Formula  Space group  Method  Remark  Result
Ni5EuP3  Cmcm, orthorhombic  r2SCAN  -  single-crystal elastic constant C44 58.0 GPa; single-crystal elastic constant C55 88.3 GPa; single-crystal elastic constant C66 74.2 GPa
TmErO2S  P3m1, trigonal  HSE06  4f levels left out  calculated E_g^dir 4.28 eV
Ru12Zr2Si7  P-6, hexagonal  r2SCAN  -  interband contribution to ε_2 at 3 eV 18; interband contribution to ε_2 at 5 eV 9.8
Ba2Sr3Pd2  C2/m  r2SCAN  -  Ba 5p orbital occupancy per atom 6.0; band center ε_5p − E_F of occupied Ba states -14.39 eV; Pd 4d orbital occupancy per atom 9.7; band center ε_4d − E_F of occupied Pd states -2.78 eV